1. wet-etch reaction in which aqueous HF2⁻ breaks the Si-Si bond of silicon modeled as a Si(OH)3-SiH3 cluster, 1 further explicit water, etchant at 1 mol/L, associative path: ωB97M-V/SMD//B3LYP-D4 (remark: this method missed its lab check; with so few waters the separated reactants lie too high, so the etchant seems too reactive) G_rel of the reactant complex (RC) at 25 °C, with the infinitely separated reactants set to zero 6.8 kJ mol⁻¹, Gibbs energy of activation Δ‡G for TS1 measured from the isolated reactants (formation of the Si-F bond, 25 °C) 40.9 kJ mol⁻¹, free energy ΔG of the reaction intermediate referenced to infinitely separated reactants (adduct, 25 °C) 21.4 kJ mol⁻¹, second transition-state free energy at 25 °C for silicon–silicon bond cleavage with 3 hydrogen transfers, referenced to infinitely separated reactants 48.3 kJ mol⁻¹, ΔG of the product complex vs. separated reactants (25 °C) -108.4 kJ mol⁻¹
2. aqueous cleavage of the Al-O bond of [Al(OH)(H2O)4-OH2]²⁺ by water, water exchange in pure water, 3 additional explicit water molecules: ωB97M-V/C-PCM//B3LYP-D4 (remark: this method missed its lab check; continuum solvation is poor at so high a charge) G_rel of the reactant complex (RC) at 25 °C, with the infinitely separated reactants set to zero -28.6 kJ mol⁻¹, ΔGTS relative to the free reactants for Al–O bond scission at 25 °C 0.9 kJ mol⁻¹, ΔG of the product complex vs. separated reactants (25 °C) -35.3 kJ mol⁻¹
3. reaction of H3PO4 with Al(OH)2(H2O)–OAl(OH)2(H2O) (model compound for Al2O3) that cleaves the Al–O linkage in aqueous solution, 3 added explicit waters, c(etchant) = 1 mol/L, via initial addition of the new group to the metal: PBE0-D3(BJ)/SMD//B3LYP-D4 (remark: this method missed its lab check; includes the metal's uptake of water; the metal may hold too few waters; forms with a further bridge, which can be much lower, were left out) G_rel of the reactant complex (RC) at 25 °C, with the infinitely separated reactants set to zero -20.5 kJ mol⁻¹, Gibbs energy of activation Δ‡G for TS1 measured from the isolated reactants (formation of the Al-O bond, 25 °C) -2.8 kJ mol⁻¹, G_rel of the intermediate after coordination of a new non-water ligand to the metal and before bond cleavage (25 °C, reference: separated reactants) -63.3 kJ mol⁻¹, Gibbs free energy of TS2 (Al–O bond cleavage) relative to the separated reactants at 25 °C -17.1 kJ mol⁻¹, ΔG of the product complex vs. separated reactants (25 °C) -50.0 kJ mol⁻¹
4. ethylenediamine-mediated hydrolysis of the Si–O linkage in the SiO2 model compound Si(OH)2F-OSiH3 under aqueous conditions, 3 additional explicit water molecules, 1 M etchant, associative mechanism: PBE0-D3(BJ)/SMD//B3LYP-D4 (remark: this method missed its lab check) G_rel of the reactant complex (RC) at 25 °C, with the infinitely separated reactants set to zero -15.9 kJ mol⁻¹, first transition-state Gibbs energy referenced to infinitely separated reactants (silicon–oxygen bond formation and 2 hydrogen transfers, 25 °C) 32.5 kJ mol⁻¹, free energy ΔG of the reaction intermediate referenced to infinitely separated reactants (adduct, 25 °C) 0.4 kJ mol⁻¹, Gibbs free energy of TS2 (Si–O bond cleavage) relative to the separated reactants at 25 °C 28.4 kJ mol⁻¹, ΔG of the product complex vs. separated reactants (25 °C) -13.7 kJ mol⁻¹
5. Si-C bond-breaking step in wet etching of low-k OSG (modeled by the SiF3-CH3 cluster) by aqueous F⁻, 1 further explicit water, etchant at 1 mol/L, associative path: DLPNO-CCSD(T)/CBS//B3LYP-D4 plus ωB97M-V/SMD solvation (remark: this method missed its lab check; with so few waters the separated reactants lie too high, so the etchant seems too reactive) G_rel of the reactant complex (RC) at 25 °C, with the infinitely separated reactants set to zero 30.8 kJ mol⁻¹, ΔG(INT1, adduct) at 25 °C relative to separated reactants -48.0 kJ mol⁻¹, Gibbs free energy of the second intermediate (adduct) relative to the separated reactants at 25 °C -8.9 kJ mol⁻¹, Gibbs energy of the third transition state relative to the separated reactants (Si-C breaks and H transfer, 25 °C) 91.9 kJ/mol, ΔG of the product complex vs. separated reactants (25 °C) -148.6 kJ mol⁻¹
6. H2PO4⁻-induced splitting of the Si–N bond of the water-solvated silicon nitride cluster SiF3-N(SiH3)2, 3 additional explicit water molecules, 1 M etchant, associative mechanism: r2SCAN-D4/SMD//B3LYP-D4 (remark: this method missed its lab check) G_rel of the reactant complex (RC) at 25 °C, with the infinitely separated reactants set to zero 27.6 kJ mol⁻¹, Gibbs energy of activation Δ‡G for TS1 measured from the isolated reactants (formation of the Si-O bond, 25 °C) 34.7 kJ mol⁻¹, ΔG(INT1, adduct) at 25 °C relative to separated reactants 30.5 kJ mol⁻¹, Gibbs free energy of the second transition state (H transfer) relative to the separated reactants at 25 °C 26.6 kJ mol⁻¹, Gibbs free energy of the second intermediate (adduct) relative to the separated reactants at 25 °C -23.2 kJ mol⁻¹, Gibbs energy of the third activated complex (Si-O bond forming) minus the summed Gibbs energies of the individual reactants at 25 °C 12.6 kJ mol⁻¹
7. Ga-O bond-breaking step in the aqueous HCl etching of In, Ga, Zn or Sn oxide (e.g. IGZO or ITO, modeled by the Ga(OH)2(H2O)-OIn(OH)2(H2O) cluster), explicit solvation by 3 extra waters, 1 molar etchant in preassociated form, bond from metal to entering group formed first: PBE0-D3(BJ)/SMD//B3LYP-D4 (remark: this method missed its lab check; includes the metal's uptake of water; the metal may hold too few waters; forms with a further bridge, which can be much lower, were left out) G_rel of the reactant complex (RC) at 25 °C, with the infinitely separated reactants set to zero -81.3 kJ mol⁻¹, G_rel of the intermediate after coordination of a new non-water ligand to the metal and before bond cleavage (25 °C, reference: separated reactants) -77.2 kJ mol⁻¹, ΔG of the product complex vs. separated reactants (25 °C) -63.1 kJ mol⁻¹
8. Zr–N bond cleavage in Zr(OH)3-NH2 (a cluster model of an oxidized zirconium nitride surface) by HF in aqueous solution, 3 added explicit waters, c(etchant) = 1 mol/L, via initial addition of the new group to the metal: LC-ωPBE-D3(BJ)/SMD//B3LYP-D4 (remark: this method missed its lab check; includes the metal's uptake of water; the metal may hold too few waters) G_rel of the reactant complex (RC) at 25 °C, with the infinitely separated reactants set to zero -111.6 kJ mol⁻¹, Gibbs energy of activation Δ‡G for TS1 measured from the isolated reactants (formation of the Zr-F bond, 25 °C) -69.8 kJ mol⁻¹, G_rel of the intermediate after coordination of a new non-water ligand to the metal and before bond cleavage (25 °C, reference: separated reactants) -144.6 kJ mol⁻¹, Gibbs free energy of TS2 (Zr–N bond cleavage) relative to the separated reactants at 25 °C -93.7 kJ mol⁻¹, ΔG of the product complex vs. separated reactants (25 °C) -134.3 kJ mol⁻¹
9. the aqueous cleavage of the Si-N bond of Si(NH2)(OH)2-NH2 (a cluster model of silicon nitride) by HF2⁻, 3 further explicit waters, etchant at 1 mol/L, associative path: LC-ωPBE-D3(BJ)/SMD//B3LYP-D4 (remark: this method missed its lab check) G_rel of the reactant complex (RC) at 25 °C, with the infinitely separated reactants set to zero 3.9 kJ mol⁻¹, Gibbs energy of activation Δ‡G for TS1 measured from the isolated reactants (formation of the Si-F bond, 25 °C) 41.3 kJ mol⁻¹, ΔG(INT1, adduct) at 25 °C relative to separated reactants -24.7 kJ mol⁻¹, Gibbs free energy of the second intermediate (adduct) relative to the separated reactants at 25 °C -32.7 kJ mol⁻¹, Gibbs free energy of TS2 (Si–N bond cleavage) relative to the separated reactants at 25 °C -10.1 kJ mol⁻¹, ΔG of the product complex vs. separated reactants (25 °C) -54.6 kJ mol⁻¹
10. Ta-O scission by HO2⁻(aq) (no O-O scission in the anion, Ta2O5 modeled as the cluster TaO(OH)2-OTaO(OH)2), 3 added explicit waters, c(etchant) = 1 mol/L, via initial addition of the new group to the metal: LC-ωPBE-D3(BJ)/SMD//B3LYP-D4 (remark: this method missed its lab check; includes the metal's uptake of water; the metal may hold too few waters; forms with a further bridge, which can be much lower, were left out) G_rel of the reactant complex (RC) at 25 °C, with the infinitely separated reactants set to zero -84.6 kJ mol⁻¹, relative Gibbs energy of intermediate 1 (bond intact, new group other than H2O on the metal center, 25 °C, separated reactants = 0) -118.2 kJ mol⁻¹, Gibbs free energy of the second intermediate (bond intact, new non-water ligand on the metal) relative to the separated reactants at 25 °C -110.8 kJ mol⁻¹, Gibbs free energy of the third transition state (Ta–O bond formation with 2 H transfers) relative to the separated reactants at 25 °C -106.2 kJ mol⁻¹, IM3 free energy (ΔG) measured from the separate reactants at 25 °C with a new group other than water attached to the metal before bond cleavage -139.3 kJ mol⁻¹, ΔG of the product complex vs. separated reactants (25 °C) -84.9 kJ mol⁻¹
11. aqueous cleavage of the In-O bond of In(OH)2(H2O)-OZn(OH)(H2O)2 (a cluster model of an oxide of In, Ga, Zn or Sn, such as IGZO or ITO) by oxalic acid, 3 added explicit waters, c(etchant) = 1 mol/L, via initial addition of the new group to the metal: r2SCAN-D4/SMD//B3LYP-D4 (remark: this method missed its lab check; includes the metal's uptake of water; the metal may hold too few waters; forms with a further bridge, which can be much lower, were left out) G_rel of the reactant complex (RC) at 25 °C, with the infinitely separated reactants set to zero -84.1 kJ mol⁻¹, Gibbs energy of activation Δ‡G for TS1 measured from the isolated reactants (formation of the In-O bond, 25 °C) -65.0 kJ mol⁻¹, relative Gibbs energy of intermediate 1 (bond intact, new group other than H2O on the metal center, 25 °C, separated reactants = 0) -93.5 kJ mol⁻¹, relative free energy of TS2 at 25 °C (In-O bond formation, separated reactants taken as zero) -64.9 kJ mol⁻¹, Gibbs free energy of the second intermediate (bond intact, new non-water ligand on the metal) relative to the separated reactants at 25 °C -107.5 kJ mol⁻¹, G_rel of the 3rd TS (In-O bond-breaking step, T = 25 °C, zero at isolated reactants) -67.0 kJ mol⁻¹
12. Si-O bond-breaking step in the etching of borosilicate glass by aqueous F⁻ (cluster model SiF3-OB(OH)2), 3 additional explicit water molecules, 1 M etchant, associative mechanism: ωB97M-V/C-PCM//B3LYP-D4 (remark: this method missed its lab check) G_rel of the reactant complex (RC) at 25 °C, with the infinitely separated reactants set to zero 6.7 kJ mol⁻¹, ΔG(INT1, adduct) at 25 °C relative to separated reactants -45.4 kJ mol⁻¹, relative free energy of TS2 at 25 °C (Si-O bond formation, separated reactants taken as zero) -29.8 kJ mol⁻¹, Gibbs free energy of the second intermediate (adduct) relative to the separated reactants at 25 °C -38.4 kJ mol⁻¹, Gibbs free energy of TS3 (3 H transfers) relative to the separated reactants at 25 °C -2.4 kJ mol⁻¹, Int3 adduct free energy vs. free reactants (25 °C) -30.4 kJ mol⁻¹